Calculated properties

TASK run on BeHgS₂ (I4̄2d) finished: calculated band gap = 2.53 eV
DFT-PBEsol run on CaLa2Pt2 (P4/mbm), neutral Pt interstitial, 30-atom cell, from the pure elements finished: formation energy = -0.17 eV